Simulation summary

As2Te11Cl4 in C2 by r²SCAN+D4 => ΔH_f -0.24 eV per atom
Rb₂CuAsSe₄ in #70 by r²SCAN+rVV10 => ΔH_f -0.69 eV per atom